CuCl₂(001) slab, reaction Cu* + CNCH3(g) → Cu(CNCH3)* at a top Cu atom (originally bonded to 4 Cl), 1.67 nm² surface cell; r²SCAN+rVV10 (remark: not checked against measurements; a lower magnetic state may exist; a structure isn't fully relaxed; another spin state is close in energy; includes a change of distant moments; its electronic state is in doubt); reaction energy of the ligand's uptake: -0.30 eV
wurtzite AlN with Mg on 16.7% of the cation sites and Hf on 16.7% of the cation sites, (0001) film at 0% biaxial strain, one quasi-random Al32Mg8Hf8N48 cell, uniform polarization reversal through the layered hexagonal structure; HSE06 on r²SCAN+rVV10 geometries; calculated band gap (at the transition state): 1.92 eV
non-crystalline In-Ga oxide of metal composition In:Ga = 2:1, O atom (bonded to 3 In and 1 Ga at 1.84 to 2.26 Å), quenched sample no. 3, free of defects; LAK on r²SCAN geometries (remark: such values missed their lab check; a learned potential made the glass); quadrupole coupling C_Q of ¹⁷O: 2.37 MHz
Ru(0001), with a quarter layer of O in hcp hollows (2×2), band of the antisymmetric C-H stretch of CH3 bonded to C (mixed with the antisymmetric C-H stretch of CH2 bonded to C and Zn; the lower in wavenumber of 2 such; 3 modes per cell) at the reacting site after the step ZnEt2 → ZnEt* + Et*, cell area 1.0 nm²; r²SCAN+rVV10 (remark: not checked against measurements; the product may have lower forms); infrared intensity (per cell, field normal to the surface): 21 km/mol
monoclinic ZrO₂ (P2₁/c), Sc-on-Zr substitution complexed with a N-on-O substitution (ScZr–NO), lowest-energy structure taken separately for each charge; DD-r²SCAN (remark: the pair may not be bound; not checked against measurements); lowest principal value of the elastic dipole (positive if it expands the crystal) (charge -2, Fermi level at the valence band top): 0.8 eV; middle principal value of the elastic dipole (positive if it expands the crystal) (charge -2, Fermi level at the valence band top): 2.0 eV; highest principal value of the elastic dipole (positive if it expands the crystal) (charge -2, Fermi level at the valence band top): 10.9 eV
clean bixbyite In₂O₃(111) surface, F atom (bonded to 2 In of the surface; F-surface In 2.20 to 2.24 Å; one of 2 alike) of reacted NF3 (split into NO (with O from the slab, on O) and 3 × F (on In)), 0.56 nm⁻² coverage; r²SCAN ΔSCF on r²SCAN+rVV10 geometries (remark: its lab check passed, but had no case like this; other products may be lower); core-level F 1s binding energy (from the vacuum level of the adsorbate-free surface, calibrated to one measured line): 688.94 eV
a-SiO₂ terminated by OH at an areal density of 4.1 nm⁻², band of the bend of OH bonded to Si (mixed with the Si-O stretch of OH bonded to Si; one mode per cell) at the reacting site after the step O-H* + (O)2Hf(NEtMe)2* → (O)3Hf(NEtMe)* + HNEtMe (earlier: Hf(NEtMe)4 binds at O-H and loses NEtMe as HNEtMe, then the grafted group loses NEtMe as HNEtMe to another O-H), cell area 1.5 nm²; r²SCAN+rVV10 (remark: such values missed their lab check in r2SCAN+rVV10; one small patch, and a learned potential made the glass; the product may have lower forms); harmonic wavenumber: 906 cm-1
cubic Y₂O₃ (Ia3̄), O monovacancy complexed with a Zr-on-Y substitution (VO–ZrY), charge -1, on the Y site with 6 O at 2.25 to 2.33 Å, atom: Y with 5 O at 2.23 to 2.34 Å, 2.3 Å from the defect; r²SCAN ΔSCF (remark: such values missed their lab check, which had only other elements; the ground state's spin is unsure; less sure, as charge may have moved towards the hole); core-level Y 3d binding-energy shift (relative to the same site in the perfect crystal): -0.88 eV; core-level Y 3d binding-energy shift (relative to the mean over Y's sites in the perfect crystal): -0.90 eV; final-state (screening) part of the Y 3d shift (relative to the same site in the perfect crystal): -0.71 eV